Calculated properties

[r²SCAN] rhombohedral La2CoRu3 (R-3m): heat of formation = -0.10 eV atom⁻¹
[r²SCAN] monoclinic Na2Li2PtO4 (C2/m): heat of formation = -1.49 eV atom⁻¹
[r2SCAN+rVV10] tetragonal K5PPo (P4/mmm): heat of formation = -0.67 eV atom⁻¹
[r²SCAN] monoclinic La6NiIr3 (P21/m): heat of formation = -0.60 eV atom⁻¹